DFT results

GFN1-xTB (tight binding) predicts that B6P5As [Cm] (+2.25% shear strain between [001] and [010]) has an effective mass of electrons of 0.49 m₀.
PET-OMat-S (machine-learned potential) gives Nb2Pd7 [C2/m] an E_form of -0.17 eV per atom.